Q: What does CAM-B3LYP give for Ti substituting for Ca (11-fold site) in Ca3SiO (Imma) (1 in 18) (remark: doubtful: the moment doesn't fit the electron count, so bands are partly filled on this k-mesh)?
A: The theoretical energy gap between occupied and unoccupied states is 0.000 eV, the total spin moment per cell is 1.5 μB and the maximum local spin moment is 1.255 μB.